First-principles data

| compound | system | functional | remark | result |
|---|---|---|---|---|
| gaseous ZrF3 | name: zirconium trifluoride | ωB97M-V//ωB97X-D3(BJ) | not checked against measurements | adiabatic ionization energy 7.88 eV; vertical electron affinity 0.96 eV; adiabatic electron affinity 1.01 eV; anion vertical detachment energy 1.06 eV |
| As-site-doped InAs (F-43m) with 5.6×10²⁰ C atoms per cm³ (3.12% of that sublattice) | without spin-orbit coupling, r2SCAN+rVV10 cell size and shape kept as before doping, periodically spaced neutral dopants | r2SCAN | not checked against measurements | band velocity relative to the undoped band's (corrected for the array's band folding, at the Fermi surface) 0.97; spectral weight kept by the unfolded band (at the Fermi surface) 97 %; share of the band on C (at the Fermi surface) 1.8 %; share of the band on the replaced atom before doping (at the Fermi surface) 2.3 % |
| decomposition of adsorbed Al(iPr-amd)I2 to adsorbed AlI$_2$ and adsorbed N,N'-diisopropylacetamidinate on the CoAl(110) surface terminated by both aluminum and cobalt | iPr-amd: N,N'-diisopropylacetamidinate | RPBE//rev-vdW-DF2 | only an estimate, as no saddle converged; further bonds break past the saddle | energy of the transition state relative to the gas-phase reactant 2.48 eV |
| low quartz (SiO$_2$) | C$_\text{Si}$-Na$_\text{i}$ complex, charge +1, C1 symmetry, local vibrational mode: the 4th highest of 5, in a phonon gap | r2SCAN | - | share of the mode's kinetic energy (on the defect's C) 0.30; share of the mode's kinetic energy (on an O 1.37 Å from the defect's C) 0.17; share of the mode's kinetic energy (on an O 1.42 Å from the defect's C) 0.16; share of the mode's kinetic energy (on a nearby O) 0.08; share of the mode's kinetic energy (on a nearby Si) 0.06; share of the mode's kinetic energy (on an O 1.41 Å from the defect's C) 0.04 |